Relaxed structures from a DFT study of B on C's site at the C core of the Lomer edge dislocation in SiC (F-43m)

They can include metastable forms and reference structures, such as a clean host or a free molecule. Learned potentials proposed many of the starting structures, and made any amorphous part.

The defect in the dipole's cell (BC279Si280, charge +1), relaxed in r2SCAN with forces of up to 0.16 eV/Å left:
560
Lattice="15.3561 -15.482 -1.5404 15.3562 15.482 1.5401 0 0 12.3218" pbc="T T T"
Si 15.323 -13.816 -0.001
C 13.921 -12.65 -0.002
C 16.972 -12.724 -0.001
Si 15.749 -9.397 0
Si 18.828 -9.443 -0.001
Si 12.738 -9.32 0.003
Si 9.728 -9.207 0.007
C 20.429 -8.355 -0.002
C 14.275 -8.267 0.001
C 17.312 -8.305 -0.001
C 8.187 -8.197 0.004
C 11.27 -8.21 0.003
Si 6.649 -5.161 0.003
Si 9.725 -5.161 0.003
Si 12.733 -5.072 0.002
Si 15.727 -4.99 0
Si 18.813 -4.952 -0.002
Si 21.957 -4.891 -0.009
Si 25.111 -4.877 -0.005
C 8.187 -4.177 0.002
C 5.178 -4.058 0.002
C 11.196 -4.059 0.002
C 14.161 -3.906 0.001
C 17.209 -3.861 0
C 20.329 -3.793 -0.002
C 26.758 -3.796 -0.022
C 23.513 -3.714 -0.012
Si 7.038 -1.039 0.001
Si 9.338 -1.04 0.001
Si 4.183 -0.675 0
Si 12.195 -0.677 0
Si 1.137 -0.579 -0.003
Si 15.244 -0.583 0
Si 18.345 -0.518 0
Si 28.758 -0.509 -0.011
Si 21.528 -0.377 -0.002
C 15.075 -14.902 1.538
Si 14.079 -11.562 1.541
Si 17.127 -11.631 1.54
C 18.76 -10.561 1.539
C 15.666 -10.489 1.54
C 12.677 -10.377 1.543
Si 8.187 -7.182 1.545
Si 11.272 -7.187 1.544
Si 14.286 -7.197 1.541
Si 17.323 -7.194 1.539
Si 20.432 -7.207 1.539
Si 23.539 -7.207 1.537
C 6.64 -6.177 1.543
C 9.733 -6.177 1.543
C 12.776 -6.12 1.542
C 15.785 -6.083 1.54
C 18.863 -6.076 1.539
C 21.981 -6.04 1.538
Si 8.188 -3.174 1.542
Si 5.253 -3.017 1.542
Si 11.123 -3.017 1.542
Si 14.035 -2.822 1.541
Si 17.083 -2.76 1.54
Si 20.226 -2.67 1.538
Si 26.883 -2.662 1.504
Si 23.485 -2.552 1.538
C 6.772 -2.048 1.542
C 9.603 -2.048 1.542
C 3.934 -1.756 1.54
C 12.443 -1.757 1.54
C 15.457 -1.669 1.54
C 18.542 -1.611 1.54
C 28.555 -1.599 1.531
C 21.721 -1.48 1.539
Si 6.238 1.437 1.54
Si 10.138 1.436 1.54
Si 3.054 1.6 1.54
Si 13.324 1.599 1.54
Si 16.413 1.661 1.54
Si 19.432 1.755 1.542
Si 27.662 1.761 1.542
C 8.188 2.409 1.539
C 4.782 2.656 1.539
C 11.595 2.655 1.539
C 14.762 2.757 1.54
C 17.815 2.828 1.541
C 20.704 3.041 1.546
C 26.385 3.042 1.546
Si 6.621 5.945 1.538
Si 9.751 5.946 1.538
Si 12.901 6.04 1.538
Si 15.983 6.083 1.539
Si 18.993 6.161 1.542
Si 22.002 6.275 1.546
C 8.186 7.111 1.537
C 11.298 7.13 1.537
C 14.418 7.177 1.538
C 17.455 7.216 1.541
C 20.46 7.273 1.543
Si 18.998 10.41 1.541
Si 12.918 10.528 1.527
Si 16.004 10.492 1.537
C 14.52 11.625 1.536
C 17.569 11.577 1.539
B 25.236 -1.462 1.553
Si 22.253 2.079 1.552
Si 24.837 2.079 1.558
C 23.543 3.318 1.552
Si 15.321 -13.816 3.08
C 16.972 -12.724 3.08
C 13.923 -12.646 3.083
Si 15.749 -9.396 3.08
Si 18.828 -9.443 3.079
Si 12.739 -9.319 3.083
Si 9.729 -9.206 3.087
C 20.429 -8.355 3.079
C 14.276 -8.266 3.082
C 17.313 -8.305 3.08
C 8.187 -8.197 3.085
C 11.27 -8.209 3.084
Si 6.649 -5.162 3.083
Si 9.725 -5.161 3.083
Si 12.733 -5.072 3.082
Si 15.727 -4.99 3.081
Si 18.813 -4.951 3.079
Si 21.956 -4.889 3.085
Si 25.106 -4.874 3.073
C 8.187 -4.177 3.083
C 5.178 -4.059 3.082
C 11.196 -4.059 3.082
C 14.161 -3.906 3.081
C 17.209 -3.861 3.08
C 20.329 -3.792 3.079
C 26.743 -3.78 3.073
C 23.513 -3.713 3.089
Si 7.038 -1.039 3.082
Si 9.338 -1.04 3.082
Si 4.182 -0.675 3.081
Si 12.194 -0.676 3.081
Si 1.135 -0.579 3.08
Si 15.244 -0.583 3.081
Si 18.346 -0.517 3.081
Si 28.745 -0.507 3.081
Si 21.535 -0.37 3.078
Si 25.567 -0.338 3.116
C 5.9 0.378 3.08
C 10.476 0.378 3.08
C 2.803 0.517 3.08
C 13.574 0.516 3.08
C 16.661 0.577 3.081
C 19.757 0.673 3.082
C 27.348 0.695 3.093
C 22.737 1.062 3.102
C 24.343 1.094 3.119
Si 8.187 3.578 3.079
Si 4.909 3.762 3.08
Si 11.466 3.762 3.079
Si 14.605 3.85 3.08
Si 17.654 3.916 3.082
Si 20.607 4.098 3.087
Si 26.48 4.099 3.088
Si 23.543 4.288 3.094
C 6.596 4.783 3.079
C 9.778 4.784 3.078
C 12.97 4.922 3.078
C 16.066 4.991 3.08
C 19.054 5.105 3.083
C 22.011 5.267 3.086
C 25.074 5.267 3.087
Si 11.292 8.28 3.076
Si 14.406 8.289 3.077
Si 17.444 8.285 3.08
Si 20.458 8.295 3.083
C 9.739 9.449 3.075
C 12.863 9.411 3.074
C 15.943 9.401 3.079
C 18.953 9.363 3.082
Si 14.655 12.726 3.075
Si 17.698 12.661 3.08
C 16.278 13.816 3.078
C 15.07 -14.904 4.618
Si 14.081 -11.56 4.622
Si 17.127 -11.63 4.62
C 18.76 -10.561 4.62
C 15.667 -10.488 4.621
C 12.679 -10.374 4.625
Si 8.187 -7.182 4.625
Si 11.272 -7.186 4.624
Si 14.287 -7.196 4.622
Si 17.324 -7.193 4.62
Si 20.431 -7.208 4.621
Si 23.54 -7.209 4.618
C 6.64 -6.177 4.624
C 9.734 -6.178 4.624
C 12.777 -6.119 4.622
C 15.785 -6.083 4.621
C 18.864 -6.076 4.62
C 21.98 -6.043 4.622
Si 8.187 -3.174 4.623
Si 5.251 -3.016 4.622
Si 11.124 -3.017 4.622
Si 14.038 -2.822 4.621
Si 17.091 -2.76 4.62
Si 20.249 -2.67 4.618
Si 26.832 -2.658 4.614
Si 23.539 -2.542 4.615
C 6.772 -2.048 4.622
C 9.603 -2.049 4.622
C 3.931 -1.757 4.621
C 12.444 -1.758 4.621
C 15.462 -1.67 4.621
C 18.555 -1.611 4.62
C 28.532 -1.607 4.616
C 21.766 -1.479 4.619
Si 6.237 1.437 4.621
Si 10.138 1.436 4.62
Si 3.053 1.6 4.62
Si 13.324 1.598 4.62
Si 16.412 1.661 4.621
Si 19.432 1.756 4.623
Si 27.664 1.768 4.627
Si 22.25 2.088 4.636
Si 24.831 2.102 4.647
C 8.187 2.409 4.62
C 4.781 2.656 4.62
C 11.594 2.655 4.62
C 14.761 2.757 4.62
C 17.813 2.829 4.622
C 20.699 3.045 4.629
C 26.387 3.05 4.631
C 23.535 3.33 4.639
Si 6.621 5.945 4.619
Si 9.751 5.946 4.618
Si 12.901 6.04 4.618
Si 15.982 6.084 4.62
Si 18.992 6.162 4.623
Si 22.001 6.276 4.627
C 8.186 7.111 4.618
C 11.298 7.131 4.616
C 14.416 7.178 4.618
C 17.454 7.216 4.621
C 20.459 7.273 4.624
Si 18.997 10.41 4.622
Si 12.914 10.536 4.611
Si 16.002 10.493 4.619
C 14.518 11.627 4.616
C 17.568 11.577 4.62
C 25.318 -1.471 4.653
Si 15.32 -13.818 6.158
C 13.92 -12.65 6.16
C 16.97 -12.724 6.159
Si 15.75 -9.395 6.161
Si 18.828 -9.443 6.16
Si 12.74 -9.317 6.164
Si 9.73 -9.204 6.169
C 20.43 -8.356 6.16
C 14.277 -8.265 6.163
C 17.314 -8.304 6.16
C 8.187 -8.196 6.167
C 11.271 -8.208 6.166
Si 6.649 -5.161 6.164
Si 9.726 -5.161 6.164
Si 12.734 -5.072 6.163
Si 15.73 -4.99 6.161
Si 18.818 -4.95 6.159
Si 21.963 -4.884 6.158
Si 25.119 -4.88 6.155
C 8.187 -4.177 6.163
C 5.178 -4.059 6.162
C 11.196 -4.059 6.162
C 14.163 -3.906 6.162
C 17.213 -3.861 6.16
C 20.337 -3.792 6.159
C 26.749 -3.79 6.152
C 23.541 -3.693 6.159
Si 7.038 -1.039 6.162
Si 9.337 -1.039 6.162
Si 4.18 -0.676 6.161
Si 12.195 -0.676 6.161
Si 1.13 -0.581 6.159
Si 15.246 -0.583 6.161
Si 18.35 -0.517 6.161
Si 28.738 -0.513 6.157
Si 21.544 -0.37 6.16
Si 25.544 -0.365 6.169
C 5.898 0.378 6.161
C 10.477 0.377 6.161
C 2.801 0.516 6.16
C 13.575 0.515 6.16
C 16.662 0.576 6.161
C 19.76 0.671 6.162
C 27.331 0.677 6.162
C 22.732 1.061 6.176
C 24.355 1.064 6.178
Si 8.187 3.578 6.159
Si 4.909 3.762 6.16
Si 11.466 3.761 6.159
Si 14.605 3.85 6.16
Si 17.654 3.917 6.162
Si 20.605 4.101 6.167
Si 26.482 4.106 6.169
Si 23.541 4.296 6.176
C 6.596 4.783 6.159
C 9.778 4.783 6.158
C 12.97 4.922 6.159
C 16.065 4.992 6.16
C 19.052 5.106 6.165
C 22.009 5.271 6.17
C 25.074 5.27 6.17
Si 11.292 8.28 6.156
Si 14.406 8.29 6.156
Si 17.444 8.285 6.161
Si 20.458 8.295 6.165
C 9.74 9.449 6.155
C 12.862 9.41 6.154
C 15.943 9.4 6.159
C 18.953 9.363 6.162
Si 14.639 12.727 6.158
Si 17.693 12.662 6.161
C 16.27 13.814 6.159
C 15.071 -14.904 7.698
Si 14.082 -11.56 7.698
Si 17.127 -11.631 7.699
C 18.76 -10.562 7.7
C 15.667 -10.488 7.699
C 12.679 -10.376 7.705
Si 8.187 -7.181 7.706
Si 11.273 -7.185 7.705
Si 14.287 -7.196 7.703
Si 17.325 -7.193 7.7
Si 20.434 -7.206 7.699
Si 23.543 -7.209 7.698
C 6.64 -6.177 7.705
C 9.734 -6.177 7.705
C 12.778 -6.119 7.703
C 15.787 -6.083 7.701
C 18.866 -6.076 7.7
C 21.987 -6.037 7.699
Si 8.188 -3.174 7.703
Si 5.251 -3.016 7.702
Si 11.124 -3.016 7.702
Si 14.038 -2.822 7.702
Si 17.093 -2.76 7.701
Si 20.251 -2.671 7.699
Si 26.836 -2.669 7.691
Si 23.542 -2.543 7.699
C 6.772 -2.048 7.702
C 9.604 -2.048 7.702
C 3.931 -1.757 7.701
C 12.444 -1.758 7.701
C 15.463 -1.67 7.701
C 18.557 -1.613 7.701
C 28.532 -1.61 7.695
C 21.768 -1.483 7.699
C 25.319 -1.482 7.697
Si 6.237 1.436 7.7
Si 10.139 1.436 7.7
Si 3.052 1.599 7.7
Si 13.325 1.598 7.7
Si 16.414 1.661 7.701
Si 19.434 1.755 7.702
Si 27.659 1.76 7.697
Si 22.253 2.087 7.708
Si 24.835 2.092 7.705
C 8.188 2.409 7.7
C 4.781 2.655 7.7
C 11.595 2.655 7.7
C 14.762 2.757 7.7
C 17.815 2.828 7.701
C 20.701 3.044 7.709
C 26.387 3.045 7.709
C 23.543 3.322 7.715
Si 6.622 5.944 7.699
Si 9.752 5.945 7.698
Si 12.901 6.04 7.698
Si 15.982 6.084 7.7
Si 18.992 6.162 7.704
Si 22.001 6.277 7.709
C 8.187 7.11 7.698
C 11.299 7.13 7.697
C 14.417 7.178 7.698
C 17.454 7.216 7.703
C 20.459 7.274 7.706
Si 18.997 10.411 7.702
Si 12.912 10.535 7.694
Si 16.001 10.494 7.699
C 14.518 11.623 7.697
C 17.568 11.576 7.7
Si 15.325 -13.816 9.237
C 16.973 -12.724 9.239
C 13.924 -12.648 9.236
Si 15.749 -9.396 9.241
Si 18.828 -9.444 9.239
Si 12.739 -9.319 9.245
Si 9.729 -9.205 9.248
C 20.43 -8.356 9.238
C 14.276 -8.266 9.243
C 17.313 -8.305 9.24
C 8.187 -8.196 9.247
C 11.27 -8.209 9.245
Si 6.649 -5.16 9.244
Si 9.726 -5.16 9.244
Si 12.734 -5.072 9.243
Si 15.73 -4.99 9.242
Si 18.818 -4.951 9.24
Si 21.963 -4.885 9.239
Si 25.121 -4.882 9.236
C 8.187 -4.177 9.244
C 5.178 -4.058 9.243
C 11.197 -4.059 9.243
C 14.163 -3.906 9.242
C 17.213 -3.861 9.241
C 20.337 -3.792 9.239
C 26.752 -3.794 9.228
C 23.543 -3.694 9.238
Si 7.038 -1.039 9.242
Si 9.338 -1.039 9.242
Si 4.181 -0.676 9.241
Si 12.196 -0.676 9.241
Si 1.132 -0.581 9.239
Si 15.246 -0.583 9.241
Si 18.35 -0.518 9.24
Si 28.743 -0.515 9.233
Si 21.541 -0.374 9.238
Si 25.552 -0.371 9.217
C 5.899 0.378 9.241
C 10.477 0.378 9.241
C 2.801 0.516 9.24
C 13.575 0.515 9.241
C 16.663 0.576 9.241
C 19.761 0.67 9.241
C 27.333 0.675 9.235
Si 8.188 3.577 9.239
Si 4.909 3.761 9.24
Si 11.467 3.761 9.239
Si 14.606 3.85 9.24
Si 17.655 3.916 9.241
Si 20.608 4.097 9.247
Si 26.483 4.103 9.244
C 6.597 4.782 9.239
C 9.779 4.783 9.239
C 12.971 4.921 9.239
C 16.067 4.991 9.24
C 19.056 5.103 9.246
C 25.075 5.268 9.25
Si 11.295 8.278 9.236
Si 14.407 8.288 9.237
Si 17.444 8.286 9.242
Si 20.458 8.296 9.245
C 9.743 9.447 9.236
C 12.866 9.406 9.234
C 15.944 9.4 9.239
C 18.953 9.364 9.243
Si 14.639 12.724 9.237
Si 17.693 12.662 9.24
C 16.269 13.813 9.239
C 22.735 1.055 9.254
C 24.353 1.053 9.251
Si 23.546 4.289 9.252
C 22.013 5.266 9.251
C 25.33 -1.477 10.746
C 15.078 -14.901 10.777
Si 14.079 -11.562 10.781
Si 17.127 -11.631 10.78
C 18.76 -10.561 10.78
C 15.666 -10.489 10.78
C 12.677 -10.378 10.784
Si 8.187 -7.182 10.786
Si 11.272 -7.186 10.785
Si 14.286 -7.197 10.783
Si 17.323 -7.194 10.78
Si 20.431 -7.209 10.778
Si 23.541 -7.21 10.777
C 6.64 -6.177 10.785
C 9.734 -6.177 10.785
C 12.777 -6.119 10.783
C 15.785 -6.083 10.782
C 18.864 -6.077 10.78
C 21.98 -6.044 10.775
Si 8.188 -3.174 10.783
Si 5.252 -3.016 10.783
Si 11.124 -3.016 10.783
Si 14.038 -2.822 10.782
Si 17.091 -2.76 10.781
Si 20.247 -2.672 10.78
Si 26.845 -2.672 10.762
Si 23.538 -2.547 10.784
C 6.772 -2.048 10.783
C 9.604 -2.048 10.783
C 3.932 -1.757 10.782
C 12.444 -1.758 10.782
C 15.462 -1.67 10.782
C 18.555 -1.612 10.781
C 28.537 -1.608 10.774
C 21.765 -1.481 10.78
Si 6.238 1.437 10.781
Si 10.139 1.436 10.781
Si 3.054 1.6 10.78
Si 13.325 1.598 10.78
Si 16.414 1.661 10.781
Si 19.433 1.753 10.781
Si 27.672 1.765 10.768
Si 22.256 2.077 10.784
Si 24.842 2.081 10.764
C 8.188 2.409 10.78
C 4.782 2.655 10.78
C 11.595 2.655 10.78
C 14.762 2.757 10.781
C 17.816 2.828 10.782
C 20.707 3.037 10.79
C 26.387 3.039 10.789
C 23.545 3.314 10.797
Si 6.622 5.944 10.779
Si 9.752 5.945 10.778
Si 12.902 6.039 10.779
Si 15.983 6.083 10.78
Si 18.993 6.161 10.784
Si 22.002 6.276 10.788
C 8.187 7.11 10.778
C 11.299 7.129 10.777
C 14.419 7.176 10.778
C 17.455 7.215 10.782
C 20.461 7.273 10.785
Si 18.998 10.411 10.782
Si 12.914 10.531 10.773
Si 16.002 10.493 10.779
C 14.519 11.623 10.777
C 17.568 11.576 10.781
Si 25.611 -0.354 12.252
C 5.901 0.378 12.322
C 10.476 0.378 12.322
C 2.804 0.517 12.321
C 13.574 0.516 12.321
C 16.661 0.576 12.321
C 19.758 0.672 12.321
C 27.351 0.689 12.304
C 22.749 1.047 12.343
C 24.334 1.05 12.349
Si 8.188 3.578 12.32
Si 4.909 3.762 12.321
Si 11.466 3.761 12.32
Si 14.606 3.85 12.321
Si 17.655 3.916 12.322
Si 20.608 4.096 12.327
Si 26.48 4.098 12.329
Si 23.545 4.286 12.334
C 6.596 4.783 12.32
C 9.779 4.783 12.32
C 12.971 4.921 12.32
C 16.067 4.991 12.321
C 19.056 5.103 12.324
C 22.014 5.265 12.327
C 25.075 5.266 12.328
Si 11.294 8.278 12.317
Si 14.408 8.286 12.317
Si 17.445 8.285 12.322
Si 20.459 8.296 12.325
C 9.742 9.446 12.317
C 12.868 9.403 12.313
C 15.945 9.399 12.32
C 18.954 9.363 12.323
Si 14.644 12.724 12.316
Si 17.695 12.662 12.32
C 16.272 13.815 12.32
